{"compound": "YNi2O4", "space_group": "I41/a", "system": "wavelength: 633, thickness: 10", "method": "r2SCAN", "633 nm reflectivity [%]": 23, "quasi-static Q_LSPR (−ε1/ε2) at 633 nm": 0.00, "lightness L*": 58, "red–green coordinate a*": -3, "b* color value (+ yellow, − blue)": -6, "C*ab": 7}